| formula | symmetry | method | calculated minimum direct energy gap [eV] |
|---|---|---|---|
| CsCdAlP2 | C2/m, No. 12 | HSEsol | 1.684 |